Computed values

r²SCAN, Reuss's bound at 300 K run on Pd2Zr in No. 139 finished: bulk modulus (Reuss bound) at 300 K calculated with r²SCAN = 153.9 GPa
r²SCAN, Reuss's bound at 300 K run on Ga2TeS2 in I41md finished: bulk modulus (Reuss bound) at 300 K calculated with r²SCAN = 29.4 GPa